formula; system; method; remark; ¹¹⁹Sn isotropic hyperfine parameter [MHz]; axial component b of the tin-119 hyperfine tensor (A∥ = A_iso + 2b) [MHz]
rutile SnO2; Sn vacancy (V_Sn), charge -3, spin 1/2, about C1 symmetry, nucleus: Sn with 6 O at 2.01 to 2.08 Å, 2.06 Å from the atom with the most spin; PBEsol on HSE06 geometries; the isotropic part lacks core polarization; 248; 3.85
diamond cubic Si; pair made of a substitutional Zn impurity and a substitutional Sn impurity (Zn_Si–Sn_Si), charge -1, spin 1/2, about C3v symmetry, nucleus: Sn with 3 Si at 2.53 to 2.54 Å and 1 Zn at 2.66 Å, part of the defect and with the most spin; DD-PBE0 on HSE06 geometries; the isotropic part lacks core polarization; -1304; -287